1. La2O2ICl [P4mm]: r²SCAN r2SCAN band gap before spin-orbit correction 3.93 eV
2. C15H10Cl3NO2 [P-1]: r²SCAN r2SCAN band gap before spin-orbit correction 2.69 eV
3. Cs2AgAlSb2 [Ibam, no. 72]: r²SCAN r2SCAN band gap before spin-orbit correction 0.38 eV
4. Cs2Ni2PdS4 [Fmmm, no. 69]: r²SCAN r2SCAN band gap before spin-orbit correction 1.25 eV
5. Mg2InVO6 [R3, no. 146]: r²SCAN r2SCAN band gap before spin-orbit correction 2.19 eV
6. C24H20O4PRe [I-4]: r²SCAN r2SCAN band gap before spin-orbit correction 4.13 eV
7. Cs2AsBr5 [I4mm]: r²SCAN r2SCAN band gap before spin-orbit correction 2.79 eV
8. Tl3LaY2Te6 [C2/m]: r²SCAN r2SCAN band gap before spin-orbit correction 0.96 eV
9. Bi2ZnTiO6 [Amm2, no. 38]: r²SCAN r2SCAN band gap before spin-orbit correction 3.19 eV
10. In2(C2O4)(SeO3)2·4H2O [P-1, no. 2]: r²SCAN r2SCAN band gap before spin-orbit correction 3.95 eV
11. K2ZrW3O12 [R-3m, no. 166]: r²SCAN r2SCAN band gap before spin-orbit correction 3.06 eV
12. C10H8Cu3I3N2S [P-1]: r²SCAN r2SCAN band gap before spin-orbit correction 1.21 eV